{"compound": "tetragonal AgAl3P2Se2", "space_group": "P-4m2, No. 115", "method": "PET-OMat-S (machine-learned potential)", "G_Hill [GPa]": 28.85, "Young's modulus E in the Hill approximation [GPa]": 75.29, "elastic stiffness constant C11 [GPa]": 111.9, "elastic stiffness constant C12 [GPa]": 28.98, "elastic stiffness constant C13 [GPa]": 50.26, "elastic stiffness constant C33 [GPa]": 96.66}